| compound | space group | theory | result |
|---|---|---|---|
| monoclinic Cr1 N1 O9 Rb1 U1 | P2<sub>1</sub>/c | r2SCAN meta-GGA | N quadrupolar coupling constant C<sub>Q</sub> (absolute value) 0.307 MHz; highest zero-field quadrupole resonance frequency of the N nuclei 0.240 MHz |
| monoclinic Na3 Sb1 Sc2 Te6 | C2/m | r2SCAN+rVV10 | Sb quadrupolar coupling constant C<sub>Q</sub> (absolute value) 40.0 MHz; highest zero-field quadrupole resonance frequency of the Sb nuclei 12.0 MHz |